DFT results

Cu2O (space group Pn-3m), Ir on Cu's site by r2SCAN meta-GGA (remark: this charge state isn't settled) => shortest Ir–O bond length, q = +1 2.02 Å, off-centre displacement of the Ir atom at charge +1 0.01 Å, shortest Ir–O bond length, q = -2 2.05 Å, off-centre displacement of the Ir atom at charge -2 0.06 Å
paratellurite (TeO2), Ir-on-Te substitution by r2SCAN meta-GGA (remark: this charge state isn't settled) => shortest Ir–O bond length, q = -1 1.97 Å, off-centre displacement of the Ir atom at charge -1 0.21 Å
Zn2SnO4 (space group P4_122, no. 91), Ir-on-Sn substitution by r2SCAN meta-GGA => shortest Ir–O bond length, q = -1 2.07 Å, off-centre displacement of the Ir atom at charge -1 0.07 Å
HfSiO4 (space group I4_1/amd, no. 141), Ir-on-Hf substitution by DD-RSH-CAM (remark: this charge state isn't settled) => shortest Ir–O bond length, q = 0 1.95 Å, off-centre displacement of the Ir atom at charge 0 0.48 Å, shortest Ir–O bond length, q = -1 1.99 Å, off-centre displacement of the Ir atom at charge -1 0.48 Å, shortest Ir–O bond length, q = -2 2.10 Å, off-centre displacement of the Ir atom at charge -2 0.44 Å